Computed values

At the r2SCAN meta-GGA level, Y₂Cu₃ intermetallic (space group Cmcm) shows a bulk modulus of 77 GPa.